Calculated properties

ωB97X-D3(BJ) run on gaseous Sb(OEt)2⁻, singlet, anion of: diethoxoantimony finished: shortest distance from the central antimony atom to a ligand oxygen atom = 2.032 Å, longest center-to-ligand Sb–O distance = 2.039 Å, O–Sb–O valence angle = 95 degrees
ωB97X-D3(BJ) run on gaseous Sb(OEt)2⁺, singlet, cation of: diethoxoantimony finished: shortest distance from the central antimony atom to a ligand oxygen atom = 1.861 Å, longest center-to-ligand Sb–O distance = 1.881 Å, O–Sb–O valence angle = 96 degrees
PBE0-D3(BJ) run on gaseous Sb(OH)3 finished: shortest center-to-ligand Sb-O distance = 1.947 Å, upper end of the range of central Sb to ligand O distances = 1.962 Å, IAO atomic charge at the Sb centre = 1.48 e, central-atom Sb charge from Bader charge analysis = 1.92 e